When rhombohedral Lu6WO12 (space group R-3, no. 148) (temperature: 300) is calculated with r2SCAN, the lattice thermal conductivity κL in the c direction at room temperature from the phonon BTE with the r2SCAN functional is 4.85 W m-1 K-1.
We ran r2SCAN+rVV10 on Cd4ZnSe5 (space group I-4) (temperature: 300) and found that its lattice thermal conductivity κL in the c direction at room temperature from the phonon BTE with the r2SCAN functional is 4.07 W m-1 K-1.